Computed values

We ran HSE12+SOC on the PdCsBr3(010) surface (C2/m) (10.7 Å thick film) and found that its ionization energy is 7.42 eV.
We ran r2SCAN+SOC on a neutral helium interstitial in BiInMg14 (P-6m2) (pure-element reservoirs, 48-atom supercell) (remark: doubtful: it includes the strain energy of another functional's geometry) and found that its formation energy E_f is 1.80 eV.
When an oxygen-for-fluorine substitution in Tl2ScLiF6 (Fm-3m) (1 in every 18 substituted) is calculated with r2SCAN, the total spin moment per cell is 1 μ_B and the max. atomic spin moment ms is 0.728 μ_B.
We ran r2SCAN+D3(BJ)-ATM on As substituting for O (2-fold site) in ZnWO4 (P2/c) (1 in 16) (remark: doubtful: it includes the strain energy of another functional's geometry) and found that its energy of substitution is 6.59 eV.
When a neutral Ni vacancy (next to 10 Ni) in HfNi11P (C2/m) (26-atom cell) is calculated with HISS (remark: doubtful: the cells may be in different spin or electronic states, so their differences needn't come from the stated change), the near-Fermi-level density of states (DOS, window half-width ≈ 0.4 eV) is 0.233 states/eV per atom, the spin polarization near the Fermi level is 4.83 %, the total spin moment per cell is 14.73 μ_B and the max. atomic spin moment ms is 0.944 μ_B.
When TiSiNbGe3 (C2) is calculated with mBEEF, the calculated bandgap energy is 0.00 eV.
We ran r2SCAN+D3(BJ)-ATM on the GaAgV4C2(11-20) surface (P-6m2) (7.2 Å thick film) (remark: doubtful: it includes the strain energy of another functional's geometry) and found that its surface energy γ is 2.97 J/m^2.
We ran r2SCAN on hexagonal LaCl3 and found that its isotropic shear modulus μ (Hill approximation) is 18.56 GPa, its Young's modulus (Voigt–Reuss–Hill average) is 47.44 GPa, its C11 is 49.19 GPa, its C12 is 19.38 GPa, its C13 is 31.05 GPa and its C33 is 72.40 GPa.